| compound | symmetry | case | method | remark | result |
|---|---|---|---|---|---|
| tetragonal AuCo | P4/mmm | - | PBEsol | - | net magnetization 0.9 Bohr magnetons per atom |
| rhombohedral ordered CaInSb0.25As0.75 | R3m | Si incorporated on the Sb sublattice, 1 in 4 | PET-MAD-S 1.6 (machine-learned potential) | - | substitution energy E_sub 1.3 eV |
| trigonal Al3Ga4BN4As4 | P3m1 | - | PBEsol | - | formation energy per atom -0.2 eV/atom |
| MgBeO2 | P3m1 | (11-20) surface, 7.5 Å film | LDA | doubtful: it includes the strain energy of another functional's geometry | specific surface energy 1.2 J m⁻² |